Formula; Space group; Case; Functional; Remark; Average electron effective mass [m0]
Ca2TiPtO6; I4/m; -; SCAN+rVV10; doubtful; 0.43
Zn6S2Te3Se; Cm; -; HSE06; -; 0.16
tetragonal Tl2ZnF4; I4/mmm; -; EV93; -; 0.49
tetragonal K2SrMgP2; P-4m2; -; r2SCAN; -; 0.22
cubic Mg2FeH6; Fm-3m; -; PBEsol; -; 0.86
LiInF4; Cmmm; -; LDA; -; 0.56
tetragonal K2MgSiS4; I-42m; -; PBEsol; doubtful; 0.30
PbGe3Si2N8; R3m; -; PBEsol; -; 0.21
In2PbCl2Br2; C2/m; -; LDA; doubtful: it relaxed to a cell whose proportions differ from the given one's by over 8%; 0.57
CaHP; Pnma; -; r2SCAN; doubtful; 0.49
rhombohedral Sr3Bi2O8; R-3m; -; HSE06; -; 0.36
Cd3HgSSe3; Amm2; -; LAK; -; 0.08
Al6P5As; P3m1; -; BEEF-vdW; -; 0.35
tetragonal AgZnPO4; I-4; -; PBEsol+U; -; 0.41
orthorhombic CsTlInNbTe4; I222; -; mBEEF; doubtful; 0.95
tetragonal CaAl2Te4; I422; -; SCAN; -; 0.30
rhombohedral LiAsSe2; R3m; -; TASK; -; 0.22
orthorhombic In2Ga3N5; Imm2; -; PBEsol; -; 0.07
Rb2MgICl3; Immm; -; LDA; -; 0.36
triclinic GaBiSSe3; P1; -; PBEsol; -; 0.33
rhombohedral MgCdC2N4; R-3m; 1 + 1 superlattice; vdW-DF; -; 0.86
rhombohedral Sr2CuO2Cl; R-3m; -; r²SCAN+rVV10; doubtful; 0.67
tetragonal Pb6ZnTe7; I4/mmm; -; r2SCAN; -; 0.18
ScBi3Se4Te2; Cm; -; r²SCAN+D3(BJ); -; 0.30
tetragonal Ag2BiGaTe4; I-4; -; r²SCAN+D3(BJ); -; 0.35
monoclinic ScBrI2; C2/m; -; LDA+SOC; doubtful; 0.86
Cs2SnCl4Br2; I4/mmm; -; r2SCAN; -; 0.53
tetragonal CuIn3P2S2; P-4m2; -; r2SCAN; doubtful: the gap is so narrow that the bands may be inverted; 0.07
monoclinic Lu4Si3GeO14; Pm; -; r²SCAN+rVV10; -; 0.52
orthorhombic Li2SnS3; Imm2; -; LDA; -; 0.31
tetragonal LiAsN2; I-42d; -; PBEsol; -; 0.41
orthorhombic Sr2TiO4; Pbam; -; PBEsol; -; 1.57